Calculated properties

When GaN (wurtzite), B content 4.17% of cation sites ((0001) monodomain film, in-plane biaxial strain +3%, a single quasi-random Ga46B2N48 configuration) is calculated with r²SCAN (remark: not checked against measurements), the e33 piezoelectric coefficient is 1.06 C/m2, the e31 piezoelectric coefficient is -0.10 C/m2, the e15 piezoelectric coefficient is -0.05 C/m2 and the effective e31 of a clamped film is -0.36 C/m2.
When polar orthorhombic (Pca21) Hf0.5Zr0.5O2 with Ba on 3.12% of the cation sites and compensating vacancies on 1.56% of the O sites ((111) film at +3% biaxial strain, one quasi-random Zr16Hf15BaO63 cell, single domain, axis 1 the long one and 3 along the polarization as counted from fluorite) is calculated with PBEsol (remark: not checked against measurements; functionals disagree widely), the e33 piezoelectric coefficient is -1.78 C/m2.
We ran PBEsol on Zn,O-codoped wurtzite GaN with 8.33% of the cation sites occupied by Zn and 8.33% of the anion sites by O (single-domain, fully relaxed Ga44Zn4N44O4 supercell, one special quasi-random structure) (remark: not checked against measurements) and found that its e33 piezoelectric coefficient is 0.77 C/m2, its e31 piezoelectric coefficient is -0.43 C/m2, its e15 piezoelectric coefficient is -0.29 C/m2 and its effective e31 of a clamped film is -0.63 C/m2.
When wurtzite GaN with Zn on 25% of the cation sites and W on 8.33% of the cation sites (stress-free, one quasi-random Ga32Zn12W4N48 cell, single domain) is calculated with r2SCAN+rVV10 (remark: not checked against measurements; the gap is narrow, which makes responses unsure), the e33 piezoelectric coefficient is 0.75 C/m2, the e31 piezoelectric coefficient is -0.29 C/m2, the e15 piezoelectric coefficient is -0.23 C/m2 and the effective e31 of a clamped film is -0.52 C/m2.
When Sr/Sn co-substituted wurtzite AlN with cation-site fractions of 4.17% Sr and 4.17% Sn (single-domain, fully relaxed Al44Sr2Sn2N48 supercell, one special quasi-random structure) is calculated with LDA (remark: not checked against measurements), the e33 piezoelectric coefficient is 1.67 C/m2, the e31 piezoelectric coefficient is -0.61 C/m2, the e15 piezoelectric coefficient is -0.42 C/m2 and the effective e31 of a clamped film is -1.17 C/m2.
We ran r2SCAN+rVV10 on ZrO2 (polar orthorhombic Pca2₁) doped with Er on 6.25% of the cation sublattice and charge-balanced by vacancies on 1.56% of O sites (one Zr30Er2O63 quasi-random supercell as a single-domain (111) film, equibiaxial strain of +2%, Voigt axes set with 1 on the long axis and 3 on the polarization vector counted from the fluorite structure) (remark: not checked against measurements) and found that its e33 piezoelectric coefficient is -1.39 C/m2, its e31 piezoelectric coefficient is -2.08 C/m2, its e32 piezoelectric coefficient is -2.06 C/m2, its e15 piezoelectric coefficient is -0.28 C/m2 and its e24 piezoelectric coefficient is 0.78 C/m2.
When polar orthorhombic (Pca21) Hf0.5Zr0.5O2 with Sb on 12.5% of the cation sites and compensating vacancies on 3.12% of the O sites (stress-free, one quasi-random Hf14Zr14Sb4O62 cell, single domain, axis 1 the long one and 3 along the polarization as counted from fluorite) is calculated with PBEsol (remark: not checked against measurements; functionals disagree widely), the e33 piezoelectric coefficient is -1.76 C/m2.
When AlN (wurtzite), Ga content 33.3% of cation sites (single-domain, fully relaxed Al32Ga16N48 supercell, one special quasi-random structure) is calculated with r2SCAN+rVV10 (remark: not checked against measurements), the e33 piezoelectric coefficient is 1.20 C/m2, the e31 piezoelectric coefficient is -0.54 C/m2, the e15 piezoelectric coefficient is -0.33 C/m2 and the effective e31 of a clamped film is -0.84 C/m2.
When ZrO2 (polar orthorhombic Pca2₁) doped with Lu on 6.25% of the cation sublattice and charge-balanced by vacancies on 1.56% of O sites (one Zr30Lu2O63 quasi-random supercell as a single-domain (001) film, equibiaxial strain of +2%, Voigt axes set with 1 on the long axis and 3 on the polarization vector counted from the fluorite structure) is calculated with LDA (remark: not checked against measurements), the e33 piezoelectric coefficient is -2.08 C/m2, the e31 piezoelectric coefficient is -1.83 C/m2, the e32 piezoelectric coefficient is -1.70 C/m2, the e15 piezoelectric coefficient is -0.35 C/m2 and the e24 piezoelectric coefficient is 0.61 C/m2.
When wurtzite GaN with Ti on 12.5% of the cation sites and compensating vacancies on 4.17% of the cation sites (stress-free, one quasi-random Ga40Ti6N48 cell, single domain) is calculated with LDA (remark: not checked against measurements), the e33 piezoelectric coefficient is 1.02 C/m2, the e31 piezoelectric coefficient is -0.36 C/m2, the e15 piezoelectric coefficient is -0.26 C/m2 and the effective e31 of a clamped film is -0.69 C/m2.
We ran LDA on Be/Si co-substituted wurtzite AlN with cation-site fractions of 8.33% Be and 8.33% Si (single-domain, fully relaxed Al40Be4Si4N48 supercell, one special quasi-random structure) (remark: not checked against measurements) and found that its e33 piezoelectric coefficient is 1.60 C/m2, its e31 piezoelectric coefficient is -0.63 C/m2, its e15 piezoelectric coefficient is -0.32 C/m2 and its effective e31 of a clamped film is -1.13 C/m2.
When wurtzite GaN with 50% Sc on the cation sublattice, the Sc atoms filling neighboring basal planes in turn (Ga24Sc24N48 supercell, cell relaxed to zero stress, no domain walls) is calculated with PBEsol (remark: not checked against measurements), the e33 piezoelectric coefficient is 1.23 C/m2, the e31 piezoelectric coefficient is -0.39 C/m2, the e15 piezoelectric coefficient is -0.30 C/m2 and the effective e31 of a clamped film is -1.01 C/m2.
We ran r²SCAN on Hf0.5Zr0.5O2 (polar orthorhombic Pca2₁) doped with Dy on 12.5% of the cation sublattice and charge-balanced by vacancies on 3.12% of O sites (stress-free, one Hf14Zr14Dy4O62 SQS, monodomain, 1 = long axis, 3 = polarization direction with fluorite as the nonpolar reference) (remark: not checked against measurements; functionals disagree widely) and found that its e33 piezoelectric coefficient is -0.59 C/m2.
When GaN (wurtzite), Sc content 41.7% of cation sites (single-domain, fully relaxed Ga28Sc20N48 supercell, one special quasi-random structure) is calculated with HSE06 (remark: not checked against measurements), the e33 piezoelectric coefficient is 1.87 C/m2, the e31 piezoelectric coefficient is -0.54 C/m2, the e15 piezoelectric coefficient is -0.22 C/m2 and the effective e31 of a clamped film is -1.66 C/m2.
We ran r²SCAN on AlN (wurtzite), Sc content 41.7% of cation sites ((0001) monodomain film, in-plane biaxial strain -2%, a single quasi-random Al28Sc20N48 configuration) (remark: not checked against measurements) and found that its e33 piezoelectric coefficient is 1.87 C/m2, its e31 piezoelectric coefficient is -0.75 C/m2, its e15 piezoelectric coefficient is -0.35 C/m2 and its effective e31 of a clamped film is -1.85 C/m2.
We ran r²SCAN on GaN (wurtzite), In content 33.3% of cation sites ((0001) monodomain film, in-plane biaxial strain -1%, a single quasi-random Ga32In16N48 configuration) (remark: not checked against measurements) and found that its e33 piezoelectric coefficient is 0.78 C/m2, its e31 piezoelectric coefficient is -0.57 C/m2, its e15 piezoelectric coefficient is -0.39 C/m2 and its effective e31 of a clamped film is -0.80 C/m2.
When polar orthorhombic (Pca21) HfO2 with Zr on 50% of the cation sites, with the dopants filling adjacent cation planes in turn, normal to the polar phase's a axis (stress-free, Hf16Zr16O64 cell, single domain, axis 1 the long one and 3 along the polarization as counted from fluorite) is calculated with HSE06 (remark: not checked against measurements), the e33 piezoelectric coefficient is -1.36 C/m2, the e31 piezoelectric coefficient is -1.92 C/m2, the e32 piezoelectric coefficient is -1.60 C/m2, the e15 piezoelectric coefficient is -0.31 C/m2 and the e24 piezoelectric coefficient is 0.59 C/m2.
When polar orthorhombic (Pca21) ZrO2 with Sc on 6.25% of the cation sites and compensating vacancies on 1.56% of the O sites (stress-free, one quasi-random Zr30Sc2O63 cell, single domain, axis 1 the long one and 3 along the polarization as counted from fluorite) is calculated with r²SCAN (remark: not checked against measurements), the e33 piezoelectric coefficient is -1.25 C/m2, the e31 piezoelectric coefficient is -1.63 C/m2, the e32 piezoelectric coefficient is -1.72 C/m2, the e15 piezoelectric coefficient is -0.25 C/m2 and the e24 piezoelectric coefficient is 0.71 C/m2.
When HfO2 (polar orthorhombic Pca2₁) doped with Sr on 3.12% of the cation sublattice and charge-balanced by vacancies on 1.56% of O sites (one Hf31SrO63 quasi-random supercell as a single-domain (001) film, equibiaxial strain of 0%, Voigt axes set with 1 on the long axis and 3 on the polarization vector counted from the fluorite structure) is calculated with PBEsol (remark: not checked against measurements), the e33 piezoelectric coefficient is -1.32 C/m2, the e31 piezoelectric coefficient is -1.43 C/m2, the e32 piezoelectric coefficient is -1.48 C/m2, the e15 piezoelectric coefficient is -0.23 C/m2 and the e24 piezoelectric coefficient is 0.59 C/m2.
We ran PBEsol on wurtzite AlN doped with In (8.33% of all cation sites), with the dopants restricted to alternating c-planes (Al44In4N48 supercell, cell relaxed to zero stress, no domain walls) (remark: not checked against measurements) and found that its e33 piezoelectric coefficient is 1.48 C/m2, its e31 piezoelectric coefficient is -0.62 C/m2, its e15 piezoelectric coefficient is -0.36 C/m2 and its effective e31 of a clamped film is -1.07 C/m2.
We ran LDA on GaN (wurtzite), Yb content 8.33% of cation sites (single-domain, fully relaxed Ga44Yb4N48 supercell, one special quasi-random structure) (remark: not checked against measurements) and found that its e33 piezoelectric coefficient is 1.10 C/m2, its e31 piezoelectric coefficient is -0.52 C/m2, its e15 piezoelectric coefficient is -0.31 C/m2 and its effective e31 of a clamped film is -0.88 C/m2.
We ran r²SCAN on Hf0.5Zr0.5O2 (polar orthorhombic Pca2₁) doped with Lu on 6.25% of the cation sublattice and charge-balanced by vacancies on 1.56% of O sites (one Hf15Zr15Lu2O63 quasi-random supercell as a single-domain (001) film, equibiaxial strain of 0%, Voigt axes set with 1 on the long axis and 3 on the polarization vector counted from the fluorite structure) (remark: not checked against measurements) and found that its e33 piezoelectric coefficient is -1.18 C/m2, its e31 piezoelectric coefficient is -1.50 C/m2, its e32 piezoelectric coefficient is -1.48 C/m2, its e15 piezoelectric coefficient is -0.23 C/m2 and its e24 piezoelectric coefficient is 0.65 C/m2.
When polar orthorhombic (Pca21) Hf0.5Zr0.5O2 with Ho on 6.25% of the cation sites and compensating vacancies on 1.56% of the O sites (stress-free, one quasi-random Hf15Zr15Ho2O63 cell, single domain, axis 1 the long one and 3 along the polarization as counted from fluorite) is calculated with r2SCAN+rVV10 (remark: not checked against measurements), the e33 piezoelectric coefficient is -1.43 C/m2, the e31 piezoelectric coefficient is -1.29 C/m2, the e32 piezoelectric coefficient is -1.58 C/m2, the e15 piezoelectric coefficient is -0.18 C/m2 and the e24 piezoelectric coefficient is 0.65 C/m2.
When wurtzite GaN with Mg on 4.17% of the cation sites and Hf on 4.17% of the cation sites (stress-free, one quasi-random Ga44Mg2Hf2N48 cell, single domain) is calculated with LDA (remark: not checked against measurements), the e33 piezoelectric coefficient is 0.96 C/m2, the e31 piezoelectric coefficient is -0.48 C/m2, the e15 piezoelectric coefficient is -0.32 C/m2 and the effective e31 of a clamped film is -0.76 C/m2.
When the polar Pca2₁ phase of Hf0.5Zr0.5O2 with 3.12 cat.% Lu and 3.12 cat.% Ta (stress-free, one Hf15Zr15LuTaO64 SQS, monodomain, 1 = long axis, 3 = polarization direction with fluorite as the nonpolar reference) is calculated with r²SCAN (remark: not checked against measurements), the e33 piezoelectric coefficient is -1.39 C/m2, the e31 piezoelectric coefficient is -2.00 C/m2, the e32 piezoelectric coefficient is -1.66 C/m2, the e15 piezoelectric coefficient is -0.32 C/m2 and the e24 piezoelectric coefficient is 0.68 C/m2.
We ran LDA on polar orthorhombic (Pca21) HfO2 with Ti on 3.12% of the cation sites (stress-free, one quasi-random Hf31TiO64 cell, single domain, axis 1 the long one and 3 along the polarization as counted from fluorite) (remark: not checked against measurements) and found that its e33 piezoelectric coefficient is -1.49 C/m2, its e31 piezoelectric coefficient is -1.42 C/m2, its e32 piezoelectric coefficient is -1.44 C/m2, its e15 piezoelectric coefficient is -0.21 C/m2 and its e24 piezoelectric coefficient is 0.74 C/m2.
We ran PBEsol on wurtzite Al0.75Sc0.25N with Ga on 8.33% of the cation sites ((0001) film at -3% biaxial strain, one quasi-random Al32Sc12Ga4N48 cell, single domain) (remark: not checked against measurements) and found that its e33 piezoelectric coefficient is 1.32 C/m2, its e31 piezoelectric coefficient is -0.78 C/m2, its e15 piezoelectric coefficient is -0.51 C/m2 and its effective e31 of a clamped film is -1.35 C/m2.
When Ca/Si co-substituted wurtzite Al0.75Sc0.25N with cation-site fractions of 4.17% Ca and 4.17% Si (single-domain, fully relaxed Al32Sc12Si2Ca2N48 supercell, one special quasi-random structure) is calculated with r2SCAN+rVV10 (remark: not checked against measurements), the e33 piezoelectric coefficient is 2.18 C/m2, the e31 piezoelectric coefficient is -0.69 C/m2, the e15 piezoelectric coefficient is -0.31 C/m2 and the effective e31 of a clamped film is -1.81 C/m2.
We ran r²SCAN on Sr/Ti co-substituted wurtzite AlN with cation-site fractions of 8.33% Sr and 8.33% Ti (single-domain, fully relaxed Al40Sr4Ti4N48 supercell, one special quasi-random structure) (remark: not checked against measurements) and found that its e33 piezoelectric coefficient is 1.43 C/m2, its e31 piezoelectric coefficient is -0.46 C/m2, its e15 piezoelectric coefficient is -0.34 C/m2 and its effective e31 of a clamped film is -0.99 C/m2.
When wurtzite-type AlN (film orientation (0001), biaxial strain 0%, domain state: single) is calculated with r2SCAN+rVV10 (remark: not checked against measurements), the e33 piezoelectric coefficient is 1.51 C/m2, the e31 piezoelectric coefficient is -0.60 C/m2, the e15 piezoelectric coefficient is -0.32 C/m2 and the effective e31 of a clamped film is -1.02 C/m2.
When polar orthorhombic (Pca21) Hf0.5Zr0.5O2 with Ta on 3.12% of the cation sites and N on 1.56% of the anion sites (stress-free, one quasi-random Zr16Hf15TaO63N cell, single domain, axis 1 the long one and 3 along the polarization as counted from fluorite) is calculated with PBEsol (remark: not checked against measurements), the e33 piezoelectric coefficient is -1.40 C/m2, the e31 piezoelectric coefficient is -1.65 C/m2, the e32 piezoelectric coefficient is -1.61 C/m2, the e15 piezoelectric coefficient is -0.28 C/m2 and the e24 piezoelectric coefficient is 0.76 C/m2.
When wurtzite AlN with Zn on 6.25% of the cation sites and Mo on 2.08% of the cation sites (stress-free, one quasi-random Al44Zn3MoN48 cell, single domain) is calculated with r2SCAN+rVV10 (remark: not checked against measurements), the e33 piezoelectric coefficient is 1.55 C/m2, the e31 piezoelectric coefficient is -0.60 C/m2, the e15 piezoelectric coefficient is -0.30 C/m2 and the effective e31 of a clamped film is -1.07 C/m2.